DFT results

an independent-particle absorption spectrum (r²SCAN+rVV10, shifted to HSE06's gap) predicts that SrSbBr$_{2}$F$_{5}$ in P-1 has a refractive-index anisotropy at 589 nm of 0.889, an index of refraction n for 589 nm light of 2.13 and a calculated absorption onset relative to the band gap of 0.08 eV.